Calculated properties

* Sc5AlN6 (scandium aluminum nitride) in C2/m: DFT-r2SCAN (remark: doubtful) mean electron mass 0.29 m_e
* Na2SnWO6 (sodium tin tungsten oxide) in R-3: DFT-r2SCAN (remark: doubtful: it includes the strain energy of another functional's geometry) energy of formation -2.15 eV/atom
* Sc3AlC (scandium aluminum carbide) in Pm-3m, on the lattice of Ti3AlC: revPBE lowest optical phonon at the zone centre (negative if imaginary) 192.4 cm⁻¹
* PdInSn2 in P-3m1, -1.2% biaxial strain in the (10-10) plane: DFT-PBEsol calculated band gap 0.00 eV